hydroxylated α-cristobalite SiO2(101) with 4.9 single silanols per nm², reaction O-H* + HfCp2Me2 → O-Hf(C5H5)2Me* + CH4 (first ligand exchange), 1.63 nm² cell; r2SCAN+rVV10; Hf–O distance for the bond formed in the reaction, in the product 1.99 Å
a-HfO2 with an OH site density of 6.7 sites/nm², reaction OH* + nPrCOOH → C4H7O2* + H2O (nPrCOOH = butanoic acid), 1.19 nm² cell; r2SCAN+rVV10 (remark: one patch of a glass that a learned potential made; other bonds change too); Hf-O distance of the bond formed in the reaction, in the product geometry 2.24 Å
hydroxylated hexagonal La2O3(0001), with 10.0 OH per nm², reaction O-Hf(NEtMe)3* + H2O → O-Hf(NEtMe)2(OH)* + HNEtMe (co-reactant's ligand exchange; following O-H* + Hf(NEtMe)4 → O-Hf(NEtMe)3* + HNEtMe; the grafted Hf is bonded to one O and one OH of the surface), 1.20 nm² cell; r2SCAN+rVV10; Hf–O distance for the bond formed in the reaction, in the product 2.08 Å
amorphous MoO3 slab with a surface OH density of 4.1 per nm², modeling the native oxide on molybdenum, reaction O-H* + HfCp(NMe2)3 → O-Hf(C5H5)(NMe2)2* + HNMe2 (HfCp(NMe2)3 = (cyclopentadienyl)tris(dimethylamido)hafnium), 1.46 nm² cell; r2SCAN+rVV10 (remark: one patch of a glass that a learned potential made); Hf-O distance of the bond formed in the reaction, in the product geometry 2.06 Å
hydroxylated monoclinic ZrO2(-111), with 4.5 bridging OH per nm², reaction O-H* + Hf(MeCp)2Me2 → O-Hf(MeCp)2Me* + CH4 (Hf(MeCp)2Me2 = dimethylbis(methylcyclopentadienyl)hafnium), 1.33 nm² cell; r2SCAN+rVV10; Hf-O distance of the bond formed in the reaction, in the product geometry 1.93 Å
amorphous Si2N2O slab bearing NH2 (1.7 nm⁻²), OH (3.4 nm⁻²) and NH (3.4 nm⁻²), reaction O-H* + HfCp(NMe2)3 → O-Hf(C5H5)(NMe2)2* + HNMe2 (HfCp(NMe2)3 = (cyclopentadienyl)tris(dimethylamido)hafnium), 1.18 nm² cell; r2SCAN+rVV10 (remark: its edge-sharing tetrahedra may be unusually reactive; one patch of a glass that a learned potential made; the slab has a lower form); Hf-O distance of the bond formed in the reaction, in the product geometry 1.99 Å
a-Ta2O5 with an OH site density of 4.7 sites/nm², reaction O-H* + HfCpCl3 → O-Hf(C5H5)Cl2* + HCl (HfCpCl3 = trichloro(cyclopentadienyl)hafnium), 1.27 nm² cell; r2SCAN+rVV10 (remark: one patch of a glass that a learned potential made; other bonds change too; the slab has a lower form); Hf-O distance of the bond formed in the reaction, in the product geometry 1.89 Å
amorphous WO3 with 4.1 OH per nm² (a model of tungsten's native oxide), reaction Hf(OtBu)4 → Hf(OtBu)3* + OtBu* (Hf(OtBu)4 = tetrakis(tert-butoxo)hafnium), 1.46 nm² cell; r2SCAN+rVV10 (remark: one patch of a glass that a learned potential made); Hf-O distance of the bond formed in the reaction, in the product geometry 2.01 Å; O-W distance of the bond formed in the reaction, in the product geometry 1.85 Å
Cu2O(100) model of the Cu native oxide, with 5.6 bridging OH sites per nm², reaction HfCp(OMe)3 → Hf(C5H5)(OMe)2* + OMe* (with one of the surface's OH pulled off it and onto the Hf, so that the unit has no bond to the surface; HfCp(OMe)3 = (cyclopentadienyl)trimethoxohafnium), 1.43 nm² cell; r2SCAN+rVV10 (remark: a product has no bond to the surface, and might desorb); Hf-O distance of the bond formed in the reaction, in the product geometry 1.95 Å; O-Cu distance of the bond formed in the reaction, in the product geometry 1.86 Å
a-TiO2 with an OH site density of 4.1 sites/nm², reaction HfCp(OMe)3 → Hf(C5H5)(OMe)2* + OMe* (HfCp(OMe)3 = (cyclopentadienyl)trimethoxohafnium), 1.46 nm² cell; r2SCAN+rVV10 (remark: one patch of a glass that a learned potential made); Hf-O distance of the bond formed in the reaction, in the product geometry 2.10 Å; O-Ti distance of the bond formed in the reaction, in the product geometry 1.82 Å
hydroxylated (0001) surface of wurtzite ZnO with 5.6 bridging OH groups per nm², reaction O-H* + HfCl4 → O-HfCl3* + HCl, 1.08 nm² cell; r2SCAN+rVV10 (remark: other bonds change too; the polar slab has an unscreened field); Hf-O distance of the bond formed in the reaction, in the product geometry 1.84 Å